DFT results

compound	symmetry	case	theory	remark	result
CaZrV2O8	No. 119	-	r²SCAN	signs depend on the cell's orientation	e15 0.05 C m⁻²; e31 -0.12 C m⁻²
ZnTe6O13	No. 148	temp. 300 K	r²SCAN	-	frequency at which the normalised accumulated lattice thermal conductivity reaches 50% 33 1/cm; frequency at which the normalised accumulated lattice thermal conductivity reaches 90% 184 1/cm
tetragonal palladium(II) oxide	-	p-type transport	r2SCAN + SOC	The undoped crystal's own electrons and holes change the coefficient by 10 μV/K or more up to 10²¹ per cm³ at 300 K, up to 10²¹ at 600 K and up to 10²¹ at 900 K, and the second set's often at heavier doping and lower temperature too. Those values hang on the overlap, and on giving electrons and holes the same relaxation time. r2SCAN can close a real gap	maximum PF/τ at 300 K 11 ×10¹⁰ W/(m K² s); maximum PF/τ at 600 K 18 ×10¹⁰ W/(m K² s); maximum PF/τ at 900 K 20 ×10¹⁰ W/(m K² s)
neodymium oxyhydride (NdHO)	No. 129	-	r²SCAN	-	Nd-projected mean phonon frequency 138 1/cm; O-projected mean phonon frequency 376 1/cm; H-projected mean phonon frequency 920 1/cm
Zn3Sb4O6F6	I-43m	-	r²SCAN	-	energy above hull (E_hull) 0.0 meV/atom; cohesion energy 3.92 eV per atom; ρ_calc 5.45 g/cm^3; formation energy per atom including spin-orbit coupling -1.971 eV per atom
CsBeF3	Pnma	-	r²SCAN	-	vibrational free energy at 50 K 59 meV/atom; vibrational free energy at 100 K 55 meV/atom; vibrational free energy at 200 K 37 meV/atom; vibrational free energy at 298 K 10 meV/atom; vibrational free energy at 600 K -106 meV/atom; vibrational free energy at 1000 K -317 meV/atom
Y2GeO4(CO3)	P-1	at 600 K	r²SCAN	-	frequency at which the normalised accumulated lattice thermal conductivity reaches 50% 64 1/cm; frequency at which the normalised accumulated lattice thermal conductivity reaches 90% 236 1/cm
Ba4O3F2	No. 12	temp. 300 K	r²SCAN	-	third-order anharmonic force in classically sampled thermal configurations as a percent of the harmonic force 21; percent 4-phonon contribution to τ⁻¹ of heat-carrying phonons 14; percentage of lattice thermal conductivity from wave-like tunnelling 16
La3MnGa5O14	No. 150	-	r2SCAN+U	-	average on-site force constant of La 167 N/m; average on-site force constant of Mn 434 N/m; average on-site force constant of Ga 373 N/m; average on-site force constant of O 222 N/m
Th2S5	No. 60	-	r²SCAN	-	highest LO frequency of the IR-active modes 404 1/cm
MgB	R-3m	-	r2SCAN+rVV10	-	root mean square atomic displacement (Mg, ∥ c, 298 K) 0.084 Å; rms vibrational amplitude of magnesium in a direction perpendicular to c at 298 K 0.081 Å; root mean square atomic displacement (B, ∥ c, 298 K) 0.081 Å; rms vibrational amplitude of boron in a direction perpendicular to c at 298 K 0.064 Å
Sr4ZnRe2O12	R-3m	holes	r2SCAN + SOC	-	600 K Seebeck coefficient when doped to 1e+18 carriers per cubic centimeter 816 uV/K; 600 K Seebeck coefficient when doped to 1e+19 carriers per cubic centimeter 617 uV/K; 600 K Seebeck coefficient when doped to 1e+20 carriers per cubic centimeter 419 uV/K; 600 K Seebeck coefficient when doped to 1e+21 carriers per cubic centimeter 218 uV/K